DFT results

UVC2 (R-3m) was studied in r²SCAN, where its formation enthalpy equals -0.36 eV per atom. Within r²SCAN+rVV10, rock-salt yttrium bismuthide is found to have a formation enthalpy of -1.14 eV per atom. In the lab, YBi (Fm-3m) shows a formation enthalpy of -0.954 eV/atom (NaCl type). Within r²SCAN+rVV10, ordered CdSe0.25S0.75 (P-43m) is found to have a formation enthalpy of -0.77 eV per atom. Hg3BeS4 (I-42m) was studied in HSE06+D3, where its formation enthalpy equals -0.46 eV per atom. Within HSEsol, Mg7Cd8BeSe8S8 (Cm) is found to have a formation enthalpy of -1.07 eV per atom. Cs2AgVS4 (Fddd) was studied in r²SCAN+rVV10, where its formation enthalpy equals -1.17 eV per atom. Mn2NbS6 (P-31m) was studied in r²SCAN+rVV10, where its formation enthalpy equals -0.88 eV per atom. Within r²SCANh, PbSnTe2 (P4/mmm) is found to have a formation enthalpy of -0.38 eV per atom. YCrO4F (P21/c) was studied in r²SCAN, where its formation enthalpy equals -2.86 eV per atom. Within r²SCAN, Sr11Lu24MgO48 (Imm2) is found to have a formation enthalpy of -3.58 eV per atom. Mn2ZrS6 (P-3m1) was studied in r²SCAN+rVV10, where its formation enthalpy equals -1.09 eV per atom. Within r²SCAN, Sr3Ag4Si4 (Immm) is found to have a formation enthalpy of -0.34 eV per atom.